Tl2CuICl3 (Immm) by r2SCAN+rVV10 → total magnetic moment per atom 0.0 μB per atom
YIrIn2 (Cmcm) by r2SCAN → unscreened Drude plasma energy 4.28 eV, smallest eigenvalue of the unscreened plasma frequency tensor 3.81 eV, lowest plasmon energy 12.71 eV, solar absorptance αs (opaque) 45 %, luminous transmittance of a 10 nm thick film 26 %, hyperbolic spectral bandwidth Δ(ħω) 0.00 eV
hexagonal GaMoTi6 (P-6m2) by r2SCAN → total magnetic moment per atom 0.0 μB per atom
hexagonal As2Hf6Zn (P-62m) by r2SCAN → As 4p PDOS per atom integrated over occupied states 3.7, barycentre of the filled part of the As 4p band referenced to the Fermi energy -4.14 eV
tetragonal Ce2O6Th (I4/mmm) by r2SCAN → distance between the nearest cerium and oxygen atoms 2.37 Å, distance between the nearest thorium and oxygen atoms 2.40 Å
tetragonal Cr3Si4 (I4/mmm) by r2SCAN → reflection dip wavelength λ_dip 550 nm, R at the reflectance dip 43 %
orthorhombic AgGa2Y (Cmcm) by r2SCAN → average partial charge on yttrium by Bader partitioning 1.63 e, average partial charge on silver by Bader partitioning -0.77 e, average partial charge on gallium by Bader partitioning -0.43 e
orthorhombic In2NiSc2Sn4 (Cmmm) by r2SCAN → average volume per atom 22 Å^3/atom
tetragonal Ir3PdSn4Sr2 (P-4m2) by r2SCAN → hyperbolic spectral bandwidth Δ(ħω) 0.00 eV, absorptive part ε2 of the interband dielectric function averaged from 800 to 2500 nm 41
SrMg4Au5 (P4/mmm) by r2SCAN → Au 5d PDOS per atom integrated over occupied states 9.8, barycentre of the filled part of the Au 5d band referenced to the Fermi energy -4.94 eV
hexagonal Au2Mg3RhY3 (P-62m) by r2SCAN → Drude plasma frequency 3.42 eV, vF,rms 3.17 ×10⁵ m/s, interconnect figure of merit ρλ 15.4 ×10⁻¹⁶ Ω m², min. plasma freq. 2.66 eV, ħω_p (max) 4.58 eV, product of resistivity and electron mean free path along the most favourable axis 9.13 ×10⁻¹⁶ Ω m²
tetragonal AlCaNiSi2 (I-4m2) by r2SCAN → ρλ figure of merit along the worst transport axis 24.6 ×10⁻¹⁶ Ω m²
Ta4RhC2 (Cmcm) by r2SCAN → average volume per atom 14 Å^3/atom
KNa2Cl3 (P-3m1) by r2SCAN shifted to the HSE06 gap → n∞ 1.57, clamped-ion dielectric permittivity ε(∞) 2.46, real refractive index (589 nm) 1.59, birefringence in the long-wavelength limit 0.003, double refraction for 589 nm light 0.003, Abbe no. 49; vs experimental value: KNa2Cl3 (phase not stated): refractive index = 1.523 (at 589 nm)
CaCu2AgAl2 (Cmmm) by r2SCAN → electronic DOS at the Fermi energy 0.25 per eV per atom
half-Heusler ErPtSb by r2SCAN → average partial charge on erbium by Bader partitioning 1.69 e, average partial charge on platinum by Bader partitioning -1.48 e, average partial charge on antimony by Bader partitioning -0.21 e